Formula & System & Theory & Remark & ε$_{∞}$ (mean) \\
\hline
Hf$_{0.5}$Zr$_{0.5}$O$_{2}$:(Y,P) in the polar Pca2₁ phase, on 3.12% and 3.12% of cation sites respectively & fully relaxed Hf$_{15}$Zr$_{15}$YPO$_{64}$ supercell, one special quasi-random structure & r2SCAN+rVV10 & not checked against measurements & 4.79 \\
Ca+Mo co-substituted HfO$_{2}$ with the tetragonal P42/nmc structure (cation-site fractions: 3.12% Ca, 3.12% Mo) & fully relaxed Hf$_{30}$CaMoO$_{64}$ supercell, one special quasi-random structure & r2SCAN+rVV10 & not checked against measurements & 4.78 \\
Ga+V co-substituted HfO$_{2}$ with the tetragonal P42/nmc structure (cation-site fractions: 9.38% Ga, 9.38% V) & fully relaxed Hf$_{26}$Ga$_{3}$V$_{3}$O$_{64}$ supercell, one special quasi-random structure & r2SCAN+rVV10 & not checked against measurements; the tetragonal cell is distorted, and is tetragonal only on average & 4.89 \\
monoclinic (P21/c) HfO2 with La on 6.25% of the cation sites and H on 3.12% of the anion sites & stress-free, one quasi-random Hf30La2O62H2 cell & HSE06 & not checked against measurements & 4.28 \\